Calculated properties

## a single Ag adatom on Mo(110) under 1.5% of biaxial tension
PBEsol results
remark: not checked against measurements
Ea for hopping along the fast-diffusion direction: 0.196 eV

## single adatom of W on Al(111) with one quarter of its top-layer sites taken by Si
PBEsol results
remark: not checked against measurements; the adatom is metastable, as it's lower once it enters or rearranges the surface; it may sink or react before it hops; the added element's arrangement is assumed
Ea for hopping along the fast-diffusion direction: 1.381 eV
exchange diffusion barrier with a surface atom: 0.137 eV

## single Pt atom adsorbed on the bare (-111) surface of monoclinic ZrO2
PBEsol results
remark: the same calculation in r2SCAN+rVV10 missed its lab check on barriers; the adatom is metastable, as it's lower once it enters or rearranges the surface; it may sink or react before it hops
Ea for hopping along the fast-diffusion direction: 1.218 eV